Ba4Hf3O10 (I4/mmm), at 2 GPa by r2SCAN -> lowest optical-branch frequency at the BZ center (negative for an imaginary mode) 52.26 cm^-1, orientationally averaged electronic relative permittivity ε_r,∞ 4.218, static refractive index n(0) averaged over directions 2.054, Δn (n_e − n_o) 0.010
gallium niobate (GaNbO4) (No. 216), [110] axis strained uniaxially by +0.75% by N12 -> lowest optical-branch frequency at the BZ center (negative for an imaginary mode) 41.05 cm^-1, orientationally averaged electronic relative permittivity ε_r,∞ 2.360, static refractive index n(0) averaged over directions 1.536
Bi2S2Se (No. 166), [1-100] axis strained uniaxially by +0.8% by rev-vdW-DF2 -> lowest optical-branch frequency at the BZ center (negative for an imaginary mode) 45.17 cm^-1
ordered BaSe0.25Te0.75 (No. 47), -0.8% equibiaxial strain in (001) by PBEsol -> lowest optical-branch frequency at the BZ center (negative for an imaginary mode) 40.42 cm^-1, orientationally averaged electronic relative permittivity ε_r,∞ 6.146, static refractive index n(0) averaged over directions 2.479
SrPdP (No. 109), [100] axis strained uniaxially by -1% by MACE-MPA-0 (machine-learned potential) -> lowest optical-branch frequency at the BZ center (negative for an imaginary mode) 81.37 cm^-1
BaMgTl2Cl6 (R-3), on the lattice of SrMgTl2Cl6 by r2SCAN -> lowest optical-branch frequency at the BZ center (negative for an imaginary mode) 32.38 cm^-1, orientationally averaged electronic relative permittivity ε_r,∞ 3.268, static refractive index n(0) averaged over directions 1.808, Δn (n_e − n_o) -0.051
Hg2Zn (P-3m1) by r2SCAN (remark: doubtful: it relaxed to a cell whose proportions differ from the given one's by over 8%) -> lowest optical-branch frequency at the BZ center (negative for an imaginary mode) 45.09 cm^-1
SnZn4Te5 (Imm2) by MACE-MPA-0 (machine-learned potential) -> lowest optical-branch frequency at the BZ center (negative for an imaginary mode) 14.73 cm^-1
Hf2PdSi2 (No. 71), 1.5 GPa by r2SCAN -> lowest optical-branch frequency at the BZ center (negative for an imaginary mode) 120.3 cm^-1
Y3Ni2Au (No. 123), fixed Y3Ni2Cu cell by HSE06 -> lowest optical-branch frequency at the BZ center (negative for an imaginary mode) 49.14 cm^-1
MgHf2Ir3 (P4/mmm) by PBEsol -> lowest optical-branch frequency at the BZ center (negative for an imaginary mode) 67.92 cm^-1
Pb2SnGeP4 (No. 82), fixed Cd2SnGeP4 cell by r2SCAN -> lowest optical-branch frequency at the BZ center (negative for an imaginary mode) -99.30 cm^-1
ordered SnS1.5Se0.5 (No. 46), -3% equibiaxial strain in (001) by PBEsol -> lowest optical-branch frequency at the BZ center (negative for an imaginary mode) 49.18 cm^-1, average κ_L at room temperature 5.149 W/m·K, direction-averaged lattice contribution to the thermal conductivity at room temperature with every element isotopically pure 5.223 W/m·K
Ga6PAs2Sb3 (P3m1) by PET-MAD-S 1.6 (machine-learned potential) -> lowest optical-branch frequency at the BZ center (negative for an imaginary mode) 33.68 cm^-1, average κ_L at room temperature 17.62 W/m·K, κ_ph(300 K) perpendicular to the c axis 19.70 W/m·K, lattice thermal conductivity κ_L along c at room temperature 13.45 W/m·K, direction-averaged lattice contribution to the thermal conductivity at room temperature with every element isotopically pure 17.97 W/m·K
NaAuC2 (P4/mmm) by PBEsol -> lowest optical-branch frequency at the BZ center (negative for an imaginary mode) 60.66 cm^-1
CaSb2ZrO6 (No. 146) by MACE-MPA-0 (machine-learned potential) -> lowest optical-branch frequency at the BZ center (negative for an imaginary mode) 55.96 cm^-1
Fe3Cu3Sb2As (No. 174) by r2SCAN (remark: not the ground state) -> lowest optical-branch frequency at the BZ center (negative for an imaginary mode) 11.03 cm^-1
titanium monofluoride (TiF) (No. 166), 3 GPa by r2SCAN+D3(BJ) -> lowest optical-branch frequency at the BZ center (negative for an imaginary mode) 147.3 cm^-1
barium zinc tungstate (Ba2ZnWO6) (No. 225), +3.6% equibiaxial strain in (110) by PET-OMAD-S (machine-learned potential) -> lowest optical-branch frequency at the BZ center (negative for an imaginary mode) 51.30 cm^-1
InGaAl4N3P3 (Cm), +3% uniaxial strain along [100], other dimensions held by PBEsol -> lowest optical-branch frequency at the BZ center (negative for an imaginary mode) 91.06 cm^-1
Cs2Pb2O3 (R-3m) by PBEsol -> lowest optical-branch frequency at the BZ center (negative for an imaginary mode) -35.92 cm^-1
RbRaF6 (Pm-3), +1% uniaxial strain along [001] by PET-MAD-S 1.6 (machine-learned potential) -> lowest optical-branch frequency at the BZ center (negative for an imaginary mode) 96.23 cm^-1
RhCu4Al3 (P3m1) by PBEsol -> lowest optical-branch frequency at the BZ center (negative for an imaginary mode) 47.16 cm^-1, 300 K lattice-scattering resistivity in the basal plane 12.65 uOhm cm, ρ_c (phonon-limited, 300 K) 11.86 uOhm cm, electron-phonon coupling parameter 0.245, average distance an electron travels between collisions at room temperature 11.88 nm
anti-CdCl2-type diyttrium carbide, +3% [11-20]/[1-100] shear strain by PET-OMat-S (machine-learned potential) -> lowest optical-branch frequency at the BZ center (negative for an imaginary mode) 128.9 cm^-1